{"formula": "Sr₂Pd₃GaSn₄", "sg": "P4̄m2, #115", "xc": "r2SCAN meta-GGA", "ΔEf [eV per atom]": -0.67}
{"formula": "Ba₂H₃F", "sg": "Pmc2₁, #26", "xc": "r2SCAN meta-GGA", "ΔEf [eV per atom]": -1.50}
{"formula": "NiPuCl6", "sg": "C2/m", "xc": "r2SCAN+U+rVV10", "ΔEf [eV per atom]": -1.61}
{"formula": "YTaIr₂Al", "sg": "I4̄m2, #119", "xc": "r2SCAN meta-GGA", "ΔEf [eV per atom]": -0.86}